Ge2SSe (P21/m)
functional: rev-vdW-DF2
energy relative to the Pmn21 order: -0.219 meV/atom